DFT results

DFT (r2SCAN) predicts that NaO4 [C2/m] has a maximum magnetic moment on an individual atom of 0.42 Bohr magnetons, a saturation magnetisation μ_0M_s of 0.00 T and an energy by which FM order is favored over the best competing order of -19 meV per magnetic atom.

DFT (r2SCAN) gives CrVO4 [Cc] a maximum magnetic moment on an individual atom of 2.26 Bohr magnetons, a saturation magnetisation μ_0M_s of 0.59 T and an energy by which FM order is favored over the best competing order of 4 meV per magnetic atom. Measurements on CrVO4 (CrVO4 type, Cmcm) find an ordered moment of 2.1 μB (for Cr, neutron diffraction).